Computed values

crystal & system & functional & remark & energetically favoured charge state with E$_F$ at the top of the ZnO valence band [e] & equilibrium charge state with E$_F$ at the conduction band edge of ZnO [e] \\
\hline
V_O near the amorphous-Al$_2$O$_3$/ZnO(11-20) interface & 5.6 Å into the ZnO from interface 2, site bonded to 4 Zn & DFT-r2SCAN & one site in one model; shallow levels aren't counted & 2 & 0.00 \\